Formula; System; Theory; Remark; IR intensity per cell with the field normal to the surface [km/mol]
α-cristobalite SiO₂(101) with a single-silanol density of 4.9 nm⁻²; "band of the rock of CH2 bonded to C and N (mixed with the torsion of OH bonded to Si; C-C stretch of CH2 bonded to two C; the 2nd highest in wavenumber of 4 such; one mode per cell) at the reacting site after the step O-H* + SiMe3(NC4H8) → O-SiMe2(NC4H8)* + CH4, lateral cell size 1.6 nm²"; DFT-PBEsol; "not checked against measurements; the product may have lower forms"; 2.2
clean, 2×1-reconstructed (001) face of silicon; band of the bend of OH bonded to Ge (one mode per cell) at the reacting site after the step H2O(g) → OH* + H* (at neighbouring atoms of two dimers in one row (bare Ge and bare Ge)), lateral cell size 2.4 nm²; rev-vdW-DF2; "not checked against measurements; the product may have lower forms"; 30